First-principles data

ordered Zr₀.₅Ti₀.₅O₂ (Cm) by GGA-PBEsol => shortest distance from O to its first shell of neighbours 1.740 Å, longest distance from O to its first shell of neighbours 2.289 Å